Computed values

Calculations on CuIn₂PSe₂ in #119 with HSE06 yield a calculated band gap of 0.8 eV.

Calculations on Ti7NbO16 in Immm with r2SCANh yield a calculated band gap of 0.0 eV.

Calculations on tetragonal calcium titanium trioxide with r2SCAN yield a calculated band gap of 2.7 eV. Experimentally, CaTiO3 (Pnma) has a band gap of 3.4 eV (n-type).

Calculations on CsBaPS₄ in #62 with HSE06 yield a calculated band gap of 3.5 eV.

Calculations on TaOI₂ in #12 with HSE06 yield a calculated band gap of 1.7 eV.

Calculations on TiN (titanium(III) nitride) in #194 (NM calculation) with r2SCAN yield a calculated band gap of 0.0 eV. Measurements on TiN (phase not stated) find a band gap of 0 eV (metallic, no gap).

Calculations on Li₂₄FeNb₇O₃₂ (lithium iron niobium oxide) in #160 with HSEsol yield a calculated band gap of 3.4 eV.

Calculations on Bi7Ge8SbTe20 in P3m1 with r2SCAN+D4 yield a calculated band gap of 0.8 eV.

With an optimally tuned hybrid with spin-orbit coupling, we obtain for CuAlSnS4 in Imma a calculated band gap of 1.7 eV.

With HSE06, we obtain for Ra3SiO in Pnma a calculated band gap of 0.8 eV.

Calculations on CsCl-type magnesium monoxide with HSE06 yield a calculated band gap of 4.3 eV. In the lab, MgO (rocksalt, Fm-3m) shows a band gap of 7.77 eV (300 K).

With G0W0 with spin-orbit coupling, we obtain for InGa2AlO6 in C2/c a calculated band gap of 4.6 eV.